[PBEsol + Boltzmann transport] Laves phase Mg₂Cu₃Si (remark: the same calculation in r2SCAN missed its lab check): phonon-limited electrical resistivity along a at 673 K = 24.5 uOhm cm, ρ_c(673 K), phonon-limited = 10.7 uOhm cm, direction-averaged phonon-limited resistivity at 673 K = 17.2 uOhm cm
[r²SCAN + spin-orbit coupling + Boltzmann transport] CaCu5-type LaCu₅ (remark: the same calculation in r2SCAN missed its lab check; the phonons aren't converged): phonon-limited electrical resistivity along a at 673 K = 77.5 uOhm cm, ρ_c(673 K), phonon-limited = 34.1 uOhm cm, direction-averaged phonon-limited resistivity at 673 K = 54.4 uOhm cm